Compound	System	Theory	Remark	Result
rutile TiO2, clean (110) surface	ordered monolayer of the amine C6H7N (R-NH2 → RNH2*, R = phenyl), packing density 2.61 molecules/nm², 1 per supercell	rev-vdW-DF2	not checked against measurements; sensitive to the slab's thickness	ΔE_rxn per molecule (vs uncoated surface + gas, negative if favourable) -1.58 eV; energy change per unit area on reaction of the gas with the uncoated surface (negative if energy is released) -4.1 eV/nm²
bare GaN(10-10)	ordered monolayer of the phosphonic acid C11H25O4P (R-PO(OH)2 → RPO3H* + H*, R = 11-hydroxyundecyl, H* on a surface anion), 4.06 molecules per nm², 2 per cell	optB88-vdW on rev-vdW-DF2 geometries	not checked against measurements; protons moved, so the layer isn't quite the equation's product	ΔE_rxn per molecule (vs uncoated surface + gas, negative if favourable) -5.76 eV
bare (100) surface of TiN	ordered monolayer of the phosphonic acid C18H39O3P (R-PO(OH)2 → RPO3H* + ½ H2, R = octadecyl), packing density 3.74 molecules/nm², 1 per supercell	optB88-vdW on rev-vdW-DF2 geometries	not checked against measurements	ΔE_rxn per molecule (vs uncoated surface + gas, negative if favourable) -5.27 eV
bare wurtzite ZnO(10-10)	ordered monolayer of the thiol C12H10S (R-SH → RS* + H*, R = biphenyl-4-yl, H* on a surface anion), packing density 3.98 molecules/nm², 2 per supercell	optB88-vdW on rev-vdW-DF2 geometries	not checked against measurements	ΔE_rxn per molecule (vs uncoated surface + gas, negative if favourable) -2.86 eV
bare (110) surface of NiAl	ordered monolayer of the alcohol C18H38O (R-OH → RO* + ½ H2, R = octadecyl), packing density 4.33 molecules/nm², 1 per supercell	BEEF-vdW on rev-vdW-DF2 geometries	not checked against measurements	ΔE_rxn per molecule (vs uncoated surface + gas, negative if favourable) -1.90 eV; work function of the surface without the monolayer 4.90 eV
Si(111), with one OH on each top Si atom	ordered monolayer of the silanetriol C10H7F17O3Si (O-H* + R-Si(OH)3 → O-Si(OH)2R* + H2O, R = 1H,1H,2H,2H-perfluorodecyl), packing density 2.61 molecules/nm², 1 per supercell	BEEF-vdW on rev-vdW-DF2 geometries	not checked against measurements; the silanes aren't cross-linked	ΔE_rxn per molecule (vs uncoated surface + gas, negative if favourable) -1.50 eV
pristine Cu(110)	ordered monolayer of the thiol C12H26S (R-SH → RS* + ½ H2, R = dodecyl), packing density 4.46 molecules/nm², 2 per supercell	BEEF-vdW on rev-vdW-DF2 geometries	not checked against measurements; without the metal adatoms that real thiolates bind; a thicker slab binds a little more weakly	ΔE_rxn per molecule (vs uncoated surface + gas, negative if favourable) -1.72 eV
pristine Pt(111)	ordered monolayer of the carboxylic acid C13H10O2 (R-COOH → RCOO* + ½ H2, R = biphenyl-4-yl), packing density 3.75 molecules/nm², 1 per supercell	r2SCAN+rVV10 on rev-vdW-DF2 geometries	not checked against measurements	ΔE_rxn per molecule (vs uncoated surface + gas, negative if favourable) -0.96 eV; work function of the surface without the monolayer 5.85 eV
bare CoSi2(111), ending in a Si-Co-Si trilayer	ordered monolayer of the carboxylic acid C9H18O2 (R-COOH → RCOO* + ½ H2, R = octyl), packing density 3.28 molecules/nm², 2 per supercell	r2SCAN+rVV10 on rev-vdW-DF2 geometries	not checked against measurements	ΔE_rxn per molecule (vs uncoated surface + gas, negative if favourable) -1.69 eV; work function of the surface without the monolayer 5.34 eV
bare WC(0001), ending in W	ordered monolayer of the carboxylic acid C11H5F17O2 (R-COOH → RCOO* + ½ H2, R = 1H,1H,2H,2H-perfluorodecyl), 2.28 molecules per nm², 1 per cell	BEEF-vdW on rev-vdW-DF2 geometries	not checked against measurements; a carboxylate has bent over, and binds through its carbon too	ΔE_rxn per molecule (vs uncoated surface + gas, negative if favourable) -1.76 eV
bare Ta(110)	ordered monolayer of the phosphonic acid C18H39O3P (R-PO(OH)2 → RPO3* + H2, R = octadecyl), 5.21 molecules per nm², 2 per cell	optB88-vdW on rev-vdW-DF2 geometries	not checked against measurements	ΔE_rxn per molecule (vs uncoated surface + gas, negative if favourable) -5.76 eV
bare (110) surface of RuAl	ordered monolayer of the alcohol C12H26O (R-OH → RO* + ½ H2, R = dodecyl), packing density 3.19 molecules/nm², 2 per supercell	BEEF-vdW on rev-vdW-DF2 geometries	not checked against measurements; r2SCAN+rVV10's magnetism here may be an artefact	ΔE_rxn per molecule (vs uncoated surface + gas, negative if favourable) -1.50 eV; work function of the surface without the monolayer 4.91 eV
pristine Co(0001)	ordered monolayer of the phosphonic acid C6H6F9O3P (R-PO(OH)2 → RPO3H* + ½ H2, R = 1H,1H,2H,2H-perfluorohexyl), packing density 2.72 molecules/nm², 1 per supercell	rev-vdW-DF2	not checked against measurements	ΔE_rxn per molecule (vs uncoated surface + gas, negative if favourable) -1.82 eV; energy change per unit area on reaction of the gas with the uncoated surface (negative if energy is released) -5.0 eV/nm²; work function of the surface without the monolayer 5.23 eV
pristine Al(111)	ordered monolayer of the amine C10H6F17N (R-NH2 → RNH2*, R = 1H,1H,2H,2H-perfluorodecyl), packing density 2.9 molecules/nm², 1 per supercell	BEEF-vdW on rev-vdW-DF2 geometries	not checked against measurements; a thicker slab binds a little more weakly	ΔE_rxn per molecule (vs uncoated surface + gas, negative if favourable) -1.18 eV
diamond(111) fully terminated by H, one H per top-layer C atom	ordered monolayer of the alkene C20H40 (C-H* + R-CH=CH2 → C-CH2CH2R*, R = octadecyl), packing density 4.56 molecules/nm², 1 per supercell	BEEF-vdW on rev-vdW-DF2 geometries	not checked against measurements	ΔE_rxn per molecule (vs uncoated surface + gas, negative if favourable) -0.99 eV
bare (0001) surface of θ-TaN ending in an Ta layer	ordered monolayer of the thiol C8H18S (R-SH → RS* + ½ H2, R = octyl), packing density 5.38 molecules/nm², 2 per supercell	optB88-vdW on rev-vdW-DF2 geometries	not checked against measurements; the uncoated surface has a lower, rebuilt form	ΔE_rxn per molecule (vs uncoated surface + gas, negative if favourable) -3.47 eV
pristine Ag(111)	ordered monolayer of the phosphonic acid C6H7O3P (R-PO(OH)2 → RPO3H* + ½ H2, R = phenyl), packing density 3.97 molecules/nm², 2 per supercell	BEEF-vdW on rev-vdW-DF2 geometries	not checked against measurements	ΔE_rxn per molecule (vs uncoated surface + gas, negative if favourable) -0.98 eV; work function of the surface without the monolayer 4.67 eV
pristine Ni(111)	ordered monolayer of the carboxylic acid C3H6O2 (R-COOH → RCOO* + ½ H2, R = ethyl), packing density 3.85 molecules/nm², 1 per supercell	r2SCAN+rVV10 on rev-vdW-DF2 geometries	not checked against measurements	ΔE_rxn per molecule (vs uncoated surface + gas, negative if favourable) -1.30 eV; work function of the surface without the monolayer 5.01 eV
bare tetragonal SrTiO3(001), SrO-ended	ordered monolayer of C6H6O (R-OH → RO* + H*, R = phenyl, H* on a surface anion), 4.95 molecules per nm², 3 per cell	optB88-vdW on rev-vdW-DF2 geometries	not checked against measurements	ΔE_rxn per molecule (vs uncoated surface + gas, negative if favourable) -1.86 eV
bare (10-10) surface of AlN	ordered monolayer of the sulfonic acid C10H5F17O3S (R-SO3H → RSO3* + H*, R = 1H,1H,2H,2H-perfluorodecyl, H* on a surface anion), packing density 3.24 molecules/nm², 1 per supercell	BEEF-vdW on rev-vdW-DF2 geometries	not checked against measurements	ΔE_rxn per molecule (vs uncoated surface + gas, negative if favourable) -5.65 eV
bare Ru(0001)	ordered monolayer of the carboxylic acid C12H22O2 (R-COOH → RCOO* + ½ H2, R = undec-10-enyl), 3.97 molecules per nm², 1 per cell	optB88-vdW on rev-vdW-DF2 geometries	not checked against measurements	ΔE_rxn per molecule (vs uncoated surface + gas, negative if favourable) -2.53 eV
pristine Rh(111)	ordered monolayer of the alcohol C18H38O (R-OH → RO* + ½ H2, R = octadecyl), packing density 4.02 molecules/nm², 1 per supercell	r2SCAN+rVV10 on rev-vdW-DF2 geometries	not checked against measurements	ΔE_rxn per molecule (vs uncoated surface + gas, negative if favourable) -2.02 eV; work function of the surface without the monolayer 5.24 eV
rutile GeO2, clean (110) surface	ordered monolayer of the alcohol C12H26O (R-OH → RO* + H*, R = dodecyl, H* on a surface anion), packing density 4.2 molecules/nm², 3 per supercell	optB88-vdW on rev-vdW-DF2 geometries	not checked against measurements; sensitive to the slab's thickness; protons moved, so the layer isn't quite the equation's product	ΔE_rxn per molecule (vs uncoated surface + gas, negative if favourable) -2.66 eV
pristine Au(111)	ordered monolayer of the phosphonic acid C4H11O3P (R-PO(OH)2 → RPO3* + H2, R = butyl), packing density 4.58 molecules/nm², 1 per supercell	optB88-vdW on rev-vdW-DF2 geometries	not checked against measurements; without the herringbone reconstruction	ΔE_rxn per molecule (vs uncoated surface + gas, negative if favourable) 0.79 eV
pristine Ir(111)	ordered monolayer of the phosphonic acid C18H39O3P (R-PO(OH)2 → RPO3* + H2, R = octadecyl), packing density 5.24 molecules/nm², 1 per supercell	optB88-vdW on rev-vdW-DF2 geometries	not checked against measurements; a thicker slab probably binds a little more strongly	ΔE_rxn per molecule (vs uncoated surface + gas, negative if favourable) -2.94 eV
bare Ti(0001)	ordered monolayer of the carboxylic acid C7H6O2 (R-COOH → RCOO* + ½ H2, R = phenyl), 4.49 molecules per nm², 2 per cell	r2SCAN+rVV10 on rev-vdW-DF2 geometries	not checked against measurements; r2SCAN+rVV10's magnetism here may be an artefact; a carboxylate has bent over, and binds through its carbon too; without spin, though the layer may be magnetic	ΔE_rxn per molecule (vs uncoated surface + gas, negative if favourable) -5.69 eV
adsorbate-free β-phase Ga2O3(010)	ordered monolayer of the sulfonic acid C18H38O3S (R-SO3H → RSO3* + H*, R = octadecyl, H* on a surface anion), packing density 4.37 molecules/nm², 3 per supercell	optB88-vdW on rev-vdW-DF2 geometries	not checked against measurements; the uncoated surface has a lower, rebuilt form	ΔE_rxn per molecule (vs uncoated surface + gas, negative if favourable) -4.89 eV
pristine Mo(110)	ordered monolayer of the phosphonic acid C7H9O3P (R-PO(OH)2 → RPO3H* + ½ H2, R = benzyl), packing density 3.58 molecules/nm², 1 per supercell	BEEF-vdW on rev-vdW-DF2 geometries	not checked against measurements	ΔE_rxn per molecule (vs uncoated surface + gas, negative if favourable) -2.40 eV; work function of the surface without the monolayer 4.79 eV
adsorbate-free monoclinic WO3(001) surface	ordered monolayer of the carboxylic acid C8H8O2 (R-COOH → RCOO* + H*, R = benzyl, H* on a surface anion), packing density 3.69 molecules/nm², 2 per supercell	rev-vdW-DF2	not checked against measurements; protons moved, so the layer isn't quite the equation's product	ΔE_rxn per molecule (vs uncoated surface + gas, negative if favourable) -1.63 eV; energy change per unit area on reaction of the gas with the uncoated surface (negative if energy is released) -6.0 eV/nm²
bare (110) surface of RuO2	ordered monolayer of the thiol C8H18S (R-SH → RS* + H*, R = octyl, H* on a surface anion), packing density 5.1 molecules/nm², 2 per supercell	optB88-vdW on rev-vdW-DF2 geometries	not checked against measurements; r2SCAN+rVV10's magnetism here may be an artefact; a packing that reacted further is lower, so the layer may not last; without spin, though the layer may be magnetic	ΔE_rxn per molecule (vs uncoated surface + gas, negative if favourable) -2.67 eV
bare MgO(100)	ordered monolayer of the thiol C10H5F17S (R-SH → RS* + H*, R = 1H,1H,2H,2H-perfluorodecyl, H* on a surface anion), 3.25 molecules per nm², 2 per cell	optB88-vdW on rev-vdW-DF2 geometries	not checked against measurements; protons moved, so the layer isn't quite the equation's product	ΔE_rxn per molecule (vs uncoated surface + gas, negative if favourable) -1.64 eV